Simulation summary

Crystal & Space group & Theory & Remark & Energy of mixing ΔE_mix (reference states: SnSi4 and CSi4, both in space group Imm2) [meV per atom] \\
\hline
SnCSi8 & Cm, #8 & r2SCAN+rVV10 & doubtful: it includes the strain energy of another functional's geometry & 71.51 \\